S on Pd's site in free-standing monolayer PdS2 (pentagonal) by HSE06 hybrid DFT (remark: such values missed their lab check) → transition level ε(+1/0) measured from the VBM -0.08 eV, transition level ε(+1/0) measured down from the CBM 2.26 eV, absolute (+1/0) transition level (vacuum level = 0) -6.28 eV, transition level ε(0/-1) measured from the VBM 2.50 eV, transition level ε(0/-1) measured down from the CBM -0.31 eV, absolute (0/-1) transition level (vacuum level = 0) -3.70 eV
4H-SiC in P63mc, F on C's site, on the quasi-cubic site of C, net spin 1 μB at charge +2 and 0 μB at charge +1 by DD-r2SCAN (remark: one charge is never the lowest (negative U)) → transition level ε(+2/+1) measured from the VBM 1.18 eV, transition level ε(+2/+1) measured down from the CBM 2.33 eV
Ti on Mo's site in free-standing monolayer 2H-MoTe2 by HSE06 hybrid DFT (remark: a charge is only barely stable; such values missed their lab check) → transition level ε(+1/0) measured from the VBM 0.04 eV, transition level ε(+1/0) measured down from the CBM 1.53 eV, absolute (+1/0) transition level (vacuum level = 0) -5.18 eV
cubic Y2O3 in Ia-3, interstitial Ag by r2SCAN with HSE06 band edges (remark: a lower state may be missing; less sure for a partly filled d or f shell; the carriers may be the host's own; the host's gap may be too narrow) → transition level ε(+2/+1) measured from the VBM 1.03 eV, transition level ε(+2/+1) measured down from the CBM 4.62 eV
O2 on Se's site in free-standing monolayer 1T-PtSe2 by r2SCAN+rVV10 (remark: the same atoms are lower as another defect; such values missed their lab check) → transition level ε(0/-1) measured from the VBM 1.86 eV, transition level ε(0/-1) measured down from the CBM -0.28 eV, absolute (0/-1) transition level (vacuum level = 0) -4.09 eV
same-plane nearest-neighbor selenium vacancy pair in an isolated 2H-MoSe₂ monolayer by rev-vdW-DF2 (remark: such values missed their lab check) → transition level ε(-1/-2) measured from the VBM 2.06 eV, transition level ε(-1/-2) measured down from the CBM -0.56 eV, absolute (-1/-2) transition level (vacuum level = 0) -3.48 eV
cubic ordered InAs₀.₂₅P₀.₇₅ in P4̄3m, substitutional H impurity at the P site, chemically ordered alloy by DD-RSH-CAM → transition level ε(+2/0) measured from the VBM 0.50 eV, transition level ε(+2/0) measured down from the CBM 0.67 eV
MgAl₂O₄ spinel in Fd3̄m, substitutional Ga impurity at the Mg site by DD-RSH-CAM (remark: a lower state may be missing; the host's gap may be too wide; this method missed its lab check) → transition level ε(+1/-1) measured from the VBM 8.04 eV, transition level ε(+1/-1) measured down from the CBM 1.19 eV
2H-MoS₂ in P6₃/mmc, Ru interstitial defect by DD-RSH-CAM (remark: a lower state may be missing; less sure for a partly filled d or f shell; this method missed its lab check) → transition level ε(0/-1) measured from the VBM 0.92 eV, transition level ε(0/-1) measured down from the CBM 0.55 eV
polar orthorhombic ZrO₂, substitutional Al impurity at the Zr site by HSE06 hybrid DFT (remark: the host's gap may be too narrow; not checked against measurements) → transition level ε(+1/-1) measured from the VBM 1.38 eV, transition level ε(+1/-1) measured down from the CBM 4.15 eV
h-BN in P63/mmc, H on N's site by DD-RSH-CAM → transition level ε(+2/0) measured from the VBM 2.09 eV, transition level ε(+2/0) measured down from the CBM 4.64 eV, transition level ε(0/-1) measured from the VBM 5.80 eV, transition level ε(0/-1) measured down from the CBM 0.93 eV
MgO in Fm-3m, Pb on Mg's site, in its lowest form at each charge by DD-r2SCAN (remark: not checked against measurements) → transition level ε(+1/0) measured from the VBM 4.37 eV, dε(+1/0)/dP, referenced to the VBM 31 meV/GPa, pressure coefficient of EC − ε(+1/0) 34 meV/GPa
1T-HfS2 in P-3m1, interstitial Cl by DD-RSH-CAM (remark: a lower state may be missing; the guest may have taken a host atom's site; this method missed its lab check) → transition level ε(+1/-1) measured from the VBM 1.49 eV, transition level ε(+1/-1) measured down from the CBM 0.56 eV
monoclinic InGaZnO₄ in P2/m, substitutional Li impurity at the Zn site adjacent to a substitutional Hf impurity at the In site, cation-ordered structure, lowest-energy configuration for each charge state by DD-r2SCAN (remark: not checked against measurements) → transition level ε(+1/0) measured from the VBM 0.84 eV, dε(+1/0)/dP, referenced to the VBM -20 meV/GPa, pressure coefficient of EC − ε(+1/0) 43 meV/GPa
B-Ta₂O₅, substitutional Cr impurity at the Ta site by r2SCAN with HSE06 band edges (remark: less sure for a partly filled d or f shell; the host's gap is unsure; this method missed its lab check) → transition level ε(+1/0) measured from the VBM 1.59 eV, transition level ε(+1/0) measured down from the CBM 3.15 eV
monoclinic ordered Hf₀.₅Zr₀.₅O₂ in Pc, substitutional Rh impurity at the Hf site, ordered alloy, ground-state structure in each charge state by HSE06 hybrid DFT (remark: not checked against measurements) → transition level ε(0/-1) measured from the VBM 1.91 eV, dε(0/-1)/dP, referenced to the VBM 11 meV/GPa, pressure coefficient of EC − ε(0/-1) 0 meV/GPa
monoclinic Al₇BN₈ in Cm, substitutional C impurity at the N site, ordered alloy, 2a site coordinated by 1 B and 3 Al at an average distance of 1.83 Å by DD-RSH-CAM (remark: a charge may not be stable; this method missed its lab check) → transition level ε(+1/0) measured from the VBM 2.09 eV, transition level ε(+1/0) measured down from the CBM 3.82 eV, transition level ε(0/-1) measured from the VBM 2.11 eV, transition level ε(0/-1) measured down from the CBM 3.80 eV
diamond cubic Si in Fd-3m, W on Si's site, net spin 2 μB at charge 0 and 1 μB at charge -1 by DD-r2SCAN → transition level ε(0/-1) measured from the VBM 1.08 eV, transition level ε(0/-1) measured down from the CBM 0.06 eV
sinoite (Si₂N₂O), substitutional Co impurity at the Si site, energetically preferred configuration in each charge state by r2SCAN meta-GGA (remark: not checked against measurements) → transition level ε(-1/-2) measured from the VBM 3.18 eV, dε(-1/-2)/dP, referenced to the VBM 31 meV/GPa, pressure coefficient of EC − ε(-1/-2) 35 meV/GPa
HfO2 in Pca21, Ca on Hf's site by HSE06 hybrid DFT (remark: the host's gap may be too narrow) → transition level ε(0/-2) measured from the VBM 1.10 eV, transition level ε(0/-2) measured down from the CBM 4.97 eV
2H-AlN, N vacancy defect, net spin moment: 0 μB for charge +1, 1 μB for charge 0 by DD-r2SCAN → transition level ε(+1/0) measured from the VBM 4.74 eV, transition level ε(+1/0) measured down from the CBM 1.90 eV
alpha-Si₃N₄ in P31c, substitutional Re impurity at the Si site, Wyckoff 6c, CN = 4 (N), d_avg = 1.74 Å by HSE06 hybrid DFT (remark: spin-orbit coupling matters here, and is left out; less sure for a partly filled d or f shell; the host's gap may be too narrow) → transition level ε(+2/+1) measured from the VBM 0.53 eV, transition level ε(+2/+1) measured down from the CBM 5.60 eV, transition level ε(+1/0) measured from the VBM 2.41 eV, transition level ε(+1/0) measured down from the CBM 3.72 eV, transition level ε(0/-1) measured from the VBM 3.60 eV, transition level ε(0/-1) measured down from the CBM 2.53 eV
wurtzite ZnO in P6₃mc, Ru interstitial defect by HSE06 hybrid DFT (remark: a lower state may be missing; less sure for a partly filled d or f shell; a charge may not be stable; the host's gap may be too narrow; this method missed its lab check) → transition level ε(+2/+1) measured from the VBM 2.46 eV, transition level ε(+2/+1) measured down from the CBM 0.09 eV, transition level ε(+1/0) measured from the VBM 2.48 eV, transition level ε(+1/0) measured down from the CBM 0.06 eV
V_W substitution paired with a neighbouring Se vacancy in unsupported monolayer 2H-WSe₂ by r2SCAN+rVV10 (remark: such values missed their lab check) → transition level ε(+1/0) measured from the VBM -0.25 eV, transition level ε(+1/0) measured down from the CBM 1.96 eV, absolute (+1/0) transition level (vacuum level = 0) -5.60 eV, transition level ε(0/-1) measured from the VBM 0.49 eV, transition level ε(0/-1) measured down from the CBM 1.21 eV, absolute (0/-1) transition level (vacuum level = 0) -4.86 eV
quartz (SiO₂) in P3₂21, substitutional P impurity at the Si site, net spin moment: 0 μB for charge +1, 1 μB for charge 0 by HSE06 hybrid DFT (remark: one charge is never the lowest (negative U)) → transition level ε(+1/0) measured from the VBM 6.42 eV, transition level ε(+1/0) measured down from the CBM 1.40 eV
an extra Li atom in amorphous SiOCN with 11% H, mean over cells' lowest sites by DD-PBE0 on r2SCAN geometries (remark: not checked against measurements; the glass is a bond-switching model; charge or spin leaves the guest in some cells) → transition level ε(+1/0) measured from the VBM 5.44 eV
wurtzite BeO in P63mc, Ta on Be's site by G₀W₀@r2SCAN + r2SCAN relaxation energies (remark: not converged with the cell's size; spin-orbit coupling matters here, and is left out; less sure for a partly filled d or f shell; an unsure finite-size correction; the host's gap may be too narrow; not checked against measurements) → transition level ε(-1/-3) measured from the VBM 9.03 eV
V substituting for W in a free-standing 2H-WS₂ monolayer by HSE06 hybrid DFT (remark: such values missed their lab check) → transition level ε(0/-1) measured from the VBM 0.76 eV, transition level ε(0/-1) measured down from the CBM 1.61 eV, absolute (0/-1) transition level (vacuum level = 0) -5.36 eV
cubic C in Fd3̄m, Ag interstitial defect by HSE06 hybrid DFT (remark: a lower state may be missing; not converged with the cell's size; less sure for a partly filled d or f shell; the host's gap may be too narrow; this method missed its lab check) → transition level ε(+1/0) measured from the VBM 2.17 eV, transition level ε(+1/0) measured down from the CBM 3.13 eV, transition level ε(0/-1) measured from the VBM 3.57 eV, transition level ε(0/-1) measured down from the CBM 1.73 eV
wurtzite CdSe in P63mc, interstitial N by HSE06 hybrid DFT (remark: a lower state may be missing; spin-orbit coupling matters here, and is left out; this method missed its lab check) → transition level ε(+1/0) measured from the VBM 0.90 eV, transition level ε(+1/0) measured down from the CBM 0.68 eV
β-Ga₂O₃ in C2/m, substitutional C impurity at the O site, 3-fold Ga-coordinated O site, mean distance 1.87 Å, total magnetic moment 0 μB for q = 0 and 1 μB for q = -1 by HISS (remark: this method missed its lab check) → transition level ε(0/-1) measured from the VBM 4.26 eV, transition level ε(0/-1) measured down from the CBM 1.13 eV
Cl on Se's site in free-standing monolayer WSSe (Janus 2H) by r2SCAN+rVV10 (remark: such values missed their lab check) → transition level ε(+1/0) measured from the VBM 1.20 eV, transition level ε(+1/0) measured down from the CBM 0.65 eV, absolute (+1/0) transition level (vacuum level = 0) -4.47 eV, transition level ε(0/-1) measured from the VBM 1.97 eV, transition level ε(0/-1) measured down from the CBM -0.12 eV, absolute (0/-1) transition level (vacuum level = 0) -3.70 eV